Simulation summary

* zinc-blende GaAs, As-on-Ga antisite paired with C at the As position, charge +1, C3v symmetry, atom: the defect's C, with 1 As and 3 Ga as neighbours: DFT-r2SCAN highest single-atom vibrational wavenumber with all other atoms frozen 503 1/cm, Einstein wavenumber along the intermediate principal axis (all other atoms fixed) 503 1/cm, Einstein-oscillator wavenumber ν̃_E for one atom vibrating along its axis of smallest force constant in an otherwise rigid lattice 481 1/cm
* HfZrO<sub>4</sub> (space group Pc, no. 7), interstitial H paired with interstitial H, polar orthorhombic phase, Hf and Zr in alternate (001) planes, charge -2, C1 symmetry, atom: the defect's H with the shorter distance to its nearest Zr, with 2 Zr, 4 O, 1 Hf and 1 H as neighbours: DFT-r2SCAN highest single-atom vibrational wavenumber with all other atoms frozen 1657 1/cm, Einstein wavenumber along the intermediate principal axis (all other atoms fixed) 1251 1/cm, Einstein-oscillator wavenumber ν̃_E for one atom vibrating along its axis of smallest force constant in an otherwise rigid lattice 912 1/cm
* monoclinic ZrO2 (space group P21/c), C on O's site next to Y on Zr's site, charge +2, at a 3-fold site of O, C1 symmetry, atom: the defect's C, with 2 O, 2 Zr and 1 Y as neighbours: DFT-r2SCAN highest single-atom vibrational wavenumber with all other atoms frozen 880 1/cm, Einstein wavenumber along the intermediate principal axis (all other atoms fixed) 768 1/cm, Einstein-oscillator wavenumber ν̃_E for one atom vibrating along its axis of smallest force constant in an otherwise rigid lattice 452 1/cm
* c-BN, C at the B position paired with a B vacancy defect, charge 0, Cs symmetry, atom: the defect's C, with 4 N as neighbours: HSE06 at r2SCAN's lattice highest single-atom vibrational wavenumber with all other atoms frozen 1047 1/cm
* A-La<sub>2</sub>O<sub>3</sub>, interstitial H paired with an O self-interstitial, charge +1, at a 6-fold site of O, C1 symmetry, atom: the defect's O, with 1 O and 4 La as neighbours: DFT-r2SCAN highest single-atom vibrational wavenumber with all other atoms frozen 663 1/cm, Einstein wavenumber along the intermediate principal axis (all other atoms fixed) 377 1/cm, Einstein-oscillator wavenumber ν̃_E for one atom vibrating along its axis of smallest force constant in an otherwise rigid lattice 285 1/cm
* c-BAs, Si at the As position paired with interstitial H, charge 0, Cs symmetry, atom: the defect's Si, with 1 H and 3 B as neighbours: DFT-r2SCAN highest single-atom vibrational wavenumber with all other atoms frozen 467 1/cm, Einstein wavenumber along the intermediate principal axis (all other atoms fixed) 465 1/cm, Einstein-oscillator wavenumber ν̃_E for one atom vibrating along its axis of smallest force constant in an otherwise rigid lattice 382 1/cm
* cubic AlAs, Si at the Al position paired with interstitial H, charge 0, C3v symmetry, atom: the defect's H, with 1 Si as neighbours: DFT-r2SCAN highest single-atom vibrational wavenumber with all other atoms frozen 1771 1/cm, Einstein wavenumber along the intermediate principal axis (all other atoms fixed) 877 1/cm, Einstein-oscillator wavenumber ν̃_E for one atom vibrating along its axis of smallest force constant in an otherwise rigid lattice 876 1/cm
* zinc-blende InP, Mg at the In position paired with interstitial H, charge 0, C3v symmetry, atom: the defect's H, with 1 P and 1 Mg as neighbours: DFT-r2SCAN (remark: the cell may be too small) highest single-atom vibrational wavenumber with all other atoms frozen 2438 1/cm, Einstein wavenumber along the intermediate principal axis (all other atoms fixed) 356 1/cm, Einstein-oscillator wavenumber ν̃_E for one atom vibrating along its axis of smallest force constant in an otherwise rigid lattice 349 1/cm
* 4H-SiC, S at the C position paired with Sc at the Si position, 4H polytype, charge +1, C3v symmetry, atom: the defect's S, with 3 Si and 1 Sc as neighbours: HSE06 at r2SCAN's lattice highest single-atom vibrational wavenumber with all other atoms frozen 407 1/cm
* alpha-Al2O3 (space group R-3c), C on O's site next to Si on Al's site, charge +2, C1 symmetry, atom: the defect's Si, with 5 O and 1 C as neighbours: DFT-r2SCAN highest single-atom vibrational wavenumber with all other atoms frozen 610 1/cm, Einstein wavenumber along the intermediate principal axis (all other atoms fixed) 507 1/cm, Einstein-oscillator wavenumber ν̃_E for one atom vibrating along its axis of smallest force constant in an otherwise rigid lattice 456 1/cm
* cubic Sc<sub>2</sub>O<sub>3</sub> (space group Ia-3, no. 206), Al at the Sc position paired with an O vacancy defect, charge +1, C1 symmetry, atom: the defect's Al, with 5 O as neighbours: PBEsol at r2SCAN's lattice highest single-atom vibrational wavenumber with all other atoms frozen 412 1/cm
* diamond (C), B at a substitutional site paired with Sn at a substitutional site, charge 0, C3v symmetry, atom: the defect's B, with 3 C and 1 Sn as neighbours: DFT-r2SCAN highest single-atom vibrational wavenumber with all other atoms frozen 1038 1/cm, Einstein wavenumber along the intermediate principal axis (all other atoms fixed) 1027 1/cm, Einstein-oscillator wavenumber ν̃_E for one atom vibrating along its axis of smallest force constant in an otherwise rigid lattice 1019 1/cm